non-crystalline Ga-Zn oxide of metal composition Ga:Zn = 1:2, O atom (neighbours Ga at 1.87 Å (which has 4 O), Ga at 1.91 Å (4 O), Ga at 2.01 Å (5 O), Zn at 2.37 Å (4 O); 2.94 Å from the defect) at an O vacancy (charge 0; the missing O was bonded to 1 Ga and 2 Zn; nearest metals Ga at 1.5 Å, Zn at 1.5 Å, Zn at 1.9 Å, Ga at 3.0 Å and Zn at 3.3 Å), 1 eV broadening, energy scale calibrated to ZnO's measured peak; LAK with a full core hole on r2SCAN geometries (remark: not checked against measurements; a learned potential made the glass); peak cross-section of the O K-edge absorption (1st of 3 peaks): 1.35 Mb; peak cross-section of the O K-edge absorption (2nd of 3 peaks): 0.81 Mb; peak cross-section of the O K-edge absorption (3rd of 3 peaks): 0.50 Mb
amorphous In-Ga oxide (In:Ga = 1:2), O atom (neighbours Ga at 1.81 Å (which has 4 O), Ga at 1.87 Å (6 O), Ga at 1.93 Å (5 O)), defect-free, quenched sample 2, 1 eV broadening, energy scale calibrated to ZnO's measured peak; r2SCAN with half a core hole (remark: not checked against measurements; a learned potential made the glass); peak cross-section of the O K-edge absorption (1st of 4 peaks): 1.16 Mb; peak cross-section of the O K-edge absorption (2nd of 4 peaks): 0.99 Mb; peak cross-section of the O K-edge absorption (3rd of 4 peaks): 0.89 Mb; peak cross-section of the O K-edge absorption (4th of 4 peaks): 0.75 Mb